Simulation summary

With r2SCAN+rVV10, we obtain for the etch step (*Ge)SiH2(OH) + HF(g) + H2O(g) → *GeH + H2O(g) + SiH2F(OH)(g) (HF breaking the last Si-Ge back bond, with H2O as the proton's relay) on slab of Ge(111) whose top-layer atoms are each capped with one H (periodic slab with a lateral area of 1.25 nm²) (remark: its k-points omit Γ, so the gap may be too wide) a vacuum-referenced highest occupied eigenvalue of the slab prior to the step of -4.84 eV, a lowest unoccupied level of the slab relative to the vacuum level before reaction of -3.36 eV, a vacuum-referenced energy of the slab's highest occupied state after reaction and desorption of any volatile product of -4.69 eV and a bottom of the slab's unoccupied states relative to vacuum at the end of the step, with any evolved gas removed of -3.20 eV. Calculations on the reaction O-SiH2(NHtBu)* + H2O2 → O-SiH(NHtBu)(OH)* + H2O (oxidant's insertion; following O-H* + SiH2(NHtBu)2 → O-SiH2(NHtBu)* + tBuNH2; the grafted Si is bonded to one O of the surface) on α-cristobalite SiO2(101) surface with 4.9 single silanol groups/nm² (periodic cell with a 1.63 nm² cross section) with r2SCAN+rVV10 yield an E_HOMO − E_vac of the slab after the reaction step with any gaseous product removed of -6.58 eV, a position of the reacted slab's lowest empty electronic state relative to E_vac after release of any product gas of -1.20 eV and a difference in surface-normal dipole per cell, reacted surface without any gaseous product minus the step's starting surface (positive towards the vacuum) of -0.03 e Å. With r2SCAN+rVV10, we obtain for the etch step (*N)SiF3 + HCl(g) + NH3(g) → *NH + NH3(g) + SiClF3(g) (HCl breaking the last Si-N back bond, with NH3 as the proton's relay; once the site has reacted with 2 HF) on β-Si3N4(0001) slab capped with 6.0 NH2/nm² and 6.0 NH/nm² (periodic slab with a lateral area of 1.50 nm²) a vacuum-referenced highest occupied eigenvalue of the slab prior to the step of -4.72 eV, a lowest unoccupied level of the slab relative to the vacuum level before reaction of -0.74 eV, a vacuum-referenced energy of the slab's highest occupied state after reaction and desorption of any volatile product of -4.27 eV and a bottom of the slab's unoccupied states relative to vacuum at the end of the step, with any evolved gas removed of -0.55 eV. Calculations on the reaction O-H* + TiF4 → O-TiF3* + HF (first ligand exchange) on hydroxylated m-HfO2(-111) surface with 2.3 nm⁻² terminal and 2.3 nm⁻² bridging OH (periodic cell with a 1.31 nm² cross section) with r2SCAN+rVV10 yield a position of the slab's highest filled level on the vacuum scale prior to the reaction step of -7.02 eV, a slab LUMO energy relative to vacuum before the reaction step of -2.18 eV and a change in the slab's outward dipole per supercell on going from the initial surface to the saddle point of -0.47 e Å. Calculations on the etch step (*O)SiF3 + HCl(g) → *OH + SiClF3(g) (HCl breaking the last Si-O back bond; once the site has reacted with 2 HF; the site also has a dative bond to *NH2) on a-Si2N2O slab carrying 1.7 NH2, 3.4 OH and 3.4 NH per nm² of surface (Si site (starting bonds F 1.64, F 1.64, F 1.67, N 1.75, O 1.77 Å) whose 1.77 Å bond is broken, cell area 1.18 nm²) with r2SCAN+rVV10 (remark: its edge-sharing tetrahedra may be unusually reactive; one patch of a glass that a learned potential made; one site of one small amorphous model; the reference surface relaxed to a lower form; the surface is metastable, as it has a lower form) yield a vacuum-referenced energy of the slab's highest occupied state after reaction and desorption of any volatile product of -5.26 eV, a bottom of the slab's unoccupied states relative to vacuum at the end of the step, with any evolved gas removed of -0.99 eV and a post-reaction outward dipole of the simulation cell minus that of the pre-reaction surface (any gas-phase product excluded) of 0.55 e Å. With r2SCAN+rVV10, we obtain for the reaction CH3* + H* → CH4(g) (recombinative desorption) at facing atoms of two dimer rows (Si-CH3 and Ge-H) on otherwise clean 2×1-reconstructed Si(001) surface (periodic cell with a 2.36 nm² cross section) (remark: a bare dimer is flat rather than buckled in some state; its k-points omit Γ, so the gap may be too wide) a position of the slab's highest filled level on the vacuum scale prior to the reaction step of -5.10 eV, a slab LUMO energy relative to vacuum before the reaction step of -4.50 eV and an E_HOMO − E_vac of the slab after the reaction step with any gaseous product removed of -5.34 eV. Calculations on the reaction O-ZnEt* + H2O → O-Zn(OH)* + C2H6 (co-reactant's ligand exchange; following O-H* + ZnEt2 → O-ZnEt* + C2H6; the grafted Zn is bonded to one O and two OH of the surface) on hydroxylated α-Al2O3(0001), with 15.3 bridging OH per nm² (1.37 nm² cell) with r2SCAN+rVV10 (remark: the reference surface relaxed to a lower form) yield an E_HOMO − E_vac of the slab after the reaction step with any gaseous product removed of -6.04 eV, a position of the reacted slab's lowest empty electronic state relative to E_vac after release of any product gas of -1.12 eV and a difference in surface-normal dipole per cell, reacted surface without any gaseous product minus the step's starting surface (positive towards the vacuum) of -0.14 e Å.